Simulation summary

Task: estimate the r²SCAN result for Ga2InAs3 in Pm (ordered, space group Pm, 50% unlike pairs).
Answer: unit cell dimension a 7.126 Å, unit cell dimension b 4.108 Å, unit-cell parameter c 10.07 Å, D_calc 5.398 g/cm³, average nearest-neighbor distance ⟨dNN⟩ 2.483 Å and conventional-cell β 90.18 degrees